Computed values

According to r2SCAN+rVV10 and r2SCAN, GeOSe (P21/c) has a m_pol (holes) of 5.3 m₀. At the r2SCAN+rVV10 shifted to the HSE06 gap level, PdPaBr6 (C2/m) shows a refractive index at 589 nm of 2.10. According to r2SCAN+rVV10, GeBi2Te4 on MoSeTe has an interface dipole of 0.089 eV. According to DFT (r2SCAN), La2Ni3IrSi4 (P-4m2) has an Ir NQCC (absolute value) of 181 MHz and a highest Ir NQR frequency of 90.6 MHz. According to r2SCAN with HSE06 band edges, the O self-interstitial in LaTa3O9 (Pnma) has a (2+/1+) CTL above the VBM of 0.04 eV. At the hybrid DFT (HSE06) level, Mn on W's site in amorphous WO3 (remark: this method failed its lab check; a learned potential made the glass) shows a std. dev. of the -3/-4 charge transition level (above VBM, over sites) of 0.47 eV. According to DFT (r2SCAN), Sr2HgOsO6 (R3) has a principal EFG component V_zz at the Hg site of 60.1 ×10²¹ V/m², a quadrupole asymmetry parameter for mercury of 0.12, a Hg NQCC (absolute value) of 562 MHz, a highest Hg NQR frequency of 282 MHz, a principal EFG component V_zz at the Os site of -21.0 ×10²¹ V/m² and a quadrupole asymmetry parameter for osmium of 0.91. At the r2SCAN+rVV10 level, C5N2S3Cl3 (P21/c) shows a V/N of 17.1 Å3/atom. According to DFT (r2SCAN), La6GeN4 (Cmcm) has a principal EFG component V_zz at the Ge site of 6.46 ×10²¹ V/m², a quadrupole asymmetry parameter for germanium of 0.32, a Ge NQCC (absolute value) of 30.6 MHz and a highest Ge NQR frequency of 5.06 MHz. At the r2SCAN with spin–orbit coupling level, TaVIr2 (P4/mmm) shows a magnetic anisotropy constant K of 0.80 MJ/m³ and an anisotropy energy E_ani of 0.30 meV per magnetic atom. At the r2SCAN+rVV10 with HSE06 band edges level, N on the S site in CdI2-type hafnium disulfide (in the growth that favours it most) shows a defect formation enthalpy with the Fermi energy at midgap of 1.15 eV. At the DFT (r2SCAN) level, 197Au Mössbauer spectroscopy of Ti2CrIr2AuAl2 (P-4m2) shows a ΔE_Q(Au) of 0.28 mm/s, a principal EFG component V_zz at the Au site of 2.66 ×10²¹ V/m² and a quadrupole asymmetry parameter for gold of 0.00. At the r2SCAN+U+rVV10 level, CdI2-type nickel dioxide shows a root-mean-square displacement of Ni along one axis at 298 K of 0.065 Å and a root-mean-square displacement of O along one axis at 298 K of 0.076 Å. At the DFT (r2SCAN) level, 193Ir Mössbauer spectroscopy of Eu3Ir2H12 (P-3m1) shows a ΔE_Q(Ir) of 0.05 mm/s, a principal EFG component V_zz at the Ir site of 0.34 ×10²¹ V/m² and a quadrupole asymmetry parameter for iridium of 0.00. At the DFT (r2SCAN) level, Ti-Zr-Cu-Ni metallic glass (27 at.% Zr, 22 at.% Cu and 6 at.% Ni, balance Ti) (remark: a learned potential made the glass; the density missed its lab check) shows a mean coordination by solid-angle shells of 12.250 and a mean bond length by solid-angle shells of 2.897 Å. According to DFT (r2SCAN), the 197Au Mössbauer spectrum of Mg7Au2 (P-3m1) has a ΔE_Q(Au) of 0.98 mm/s, a principal EFG component V_zz at the Au site of 9.28 ×10²¹ V/m² and a quadrupole asymmetry parameter for gold of 0.00. At the r2SCAN with spin–orbit coupling level, Hf2Co2Ga (P4/mbm) shows a magnetic anisotropy constant K of 0.39 MJ/m³ and an anisotropy energy E_ani of 0.095 meV per magnetic atom. At the DFT (r2SCAN) level, Ca2SnN (P21/m) shows a quadrupole asymmetry parameter for tin of 0.61 and a quadrupole asymmetry parameter for nitrogen of 0.00. According to DFT (r2SCAN), K5TeO6 (C2/m) has a spin wave stiffness parameter D_sw of 185 meV Å² and an exchange stiffness constant of 0.35 pJ/m. According to DFT (r2SCAN), Pt2TlSn (Pmmn) has a principal EFG component V_zz at the Pt site of -29.6 ×10²¹ V/m² and a quadrupole asymmetry parameter for platinum of 0.07. According to r2SCAN with spin–orbit coupling, TiCrSb (Pnma) has an orbital moment μ_L of Cr for b-axis magnetisation of -0.006 μB, a m_orb(Ti) for M ∥ c of -0.016 μB and a m_orb(Cr) for M ∥ c of -0.006 μB. According to r2SCAN with HSE06 band edges, a Ca antisite on the W site in Ca3WO6 (tricalcium tungstate) (R-3) (site 3b at 0 0 0.5, in the growth that favours it most) (remark: further charges may be stable) has a defect formation energy ΔH_D,q (q = 0, E_F = E_V) of 6.27 eV, a defect formation energy ΔH_D,q (q = -1, E_F = E_V) of 8.65 eV, a defect formation energy ΔH_D,q (q = -2, E_F = E_V) of 10.51 eV, a defect formation energy ΔH_D,q (q = -3, E_F = E_V) of 12.75 eV and a defect formation energy ΔH_D,q (q = -4, E_F = E_V) of 15.98 eV. At the r2SCAN with spin–orbit coupling level, WMo2S6 (P3m1) (remark: The undoped crystal's own electrons and holes change the coefficient by 10 μV/K or more up to 10¹⁸ per cm³ at 900 K, and the second set's often at heavier doping and lower temperature too. Those values hang on the gap, and on giving electrons and holes the same relaxation time. r2SCAN usually makes a gap too narrow. HSE06 gives these bands a gap of 1.45 eV) shows a Seebeck coefficient along c at zero doping and T = 600 K of 269 uV/K and a Seebeck coefficient along c at zero doping and T = 900 K of 161 uV/K. At the HSE06 with spin–orbit coupling level, holes in Ge5Te4Se (C2/m) shows a Seebeck coefficient α for a doping density of 1e+21/cm³ at 300 K of 36 uV/K. According to hybrid DFT (HSE06), Cd on the Si site in a-Si3N4 (remark: this method missed its lab check in oxides; a learned potential made the glass) has a site-to-site standard deviation of the vertical transition level (-1 → -2) relative to the valence band maximum of 0.40 eV. At the DFT (r2SCAN) level, BaPrNpO6 (P-31c) (remark: 4f levels left out) shows a formation energy per atom including spin-orbit coupling of -3.139 eV per atom. According to DFT (r2SCAN), BeAlSiO4(OH) (P21/c) (at 300 K) has a phonon thermal conductivity along the a axis of 26 W/m-K, a b-axis lattice thermal conductivity of 19 W/m-K and a lattice thermal conductivity along [001] of 28 W/m-K. According to r2SCAN with spin–orbit coupling, MoFe4 (I4/mmm) has a m_orb(Mo) for M ∥ c of 0.005 μB and a m_L(Mo) with spins along the a direction of 0.001 μB. According to r2SCAN+rVV10, a ScF3(110)/SiO2(100) [P41212] stack has a minimum distance across the interface d_min of 1.62 Å. At the r2SCAN with HSE06 band edges level, Al on the Zn site in ZnSeO3 (zinc selenite) (Pnma) (in the growth that favours it most) (remark: further charges may be stable) shows a defect formation energy ΔH_D,q (q = +1, E_F = E_V) of -0.84 eV. According to r2SCAN with spin–orbit coupling, Ruddlesden-Popper Sr3Fe2O6 (I4/mmm) has a magnetic anisotropy constant K of -0.41 MJ/m³ and an anisotropy energy E_ani of -0.19 meV per magnetic atom. At the DFT (r2SCAN) level, 193Ir Mössbauer spectroscopy of Mn2Co2NiIrAl2 (P-4m2) shows a ΔE_Q(Ir) of 0.01 mm/s.